DFT results

rocksalt BaO, As dopant on an O site (AsO), 1 in every 16 substituted by r2SCAN+D3(BJ) => ΔE_sub 5.9 eV
AlInNSb [P3m1, no. 156], (11-20)-oriented surface, 5.8 Å thick by DFT-PBEsol => density of electronic states g(E) within roughly 0.2 eV on either side of the Fermi level 0.114 states/eV per atom